Simulation summary

| Crystal | System | Theory | Remark | Result |
|---|---|---|---|---|
| loss of one H atom from adsorbed CH2CHCHC to the Ru(0001) surface, leaving CHCHCHC* and H* | - | optB88-vdW//rev-vdW-DF2 | not checked against measurements | reaction energy (each species adsorbed separately) -0.31 eV |
| Mo(110) with 0.9×10¹⁴ F/cm² on its terrace | etch step *MoO2F + *F → MoO2F2(g) (the Mo is an adatom, and takes F from the terrace), A = 1.12 nm² per surface cell | r2SCAN+rVV10 | not checked against measurements | reaction energy (to the separated products) 4.90 eV; reaction energy (to the adsorbed products, before desorption) 0.58 eV; desorption energy of the gaseous product 4.32 eV; reaction energy (to the adsorbed product in its lowest form found) 0.35 eV; desorption energy of the gaseous product (from its lowest adsorbed form found) 4.54 eV |